Simulation summary

InSb2 in P-3m1, No. 164
functional: r2SCAN
remark: doubtful
ρab (phonon-limited, 300 K): 28.70 μΩ·cm
phonon-induced electrical resistivity in the c direction at 300 K: 24.84 μΩ·cm
electron-phonon coupling constant λ: 1.445
electronic MFP λe (T = 300 K): 3.742 nm

PdNb3 in Pm-3n, No. 223
functional: rev-vdW-DF2
mean atomic volume: 17.2 Å^3/atom

Al2SSe2 in Imm2, No. 44
functional: HLE17
hole eff. mass (directional harmonic avg.): 1.579 m0

AlCl3 (aluminum chloride) in R-3, No. 148, 4.5 GPa
functional: LDA
lowest optical phonon frequency at Γ (imaginary shown as negative): 138.5 cm-1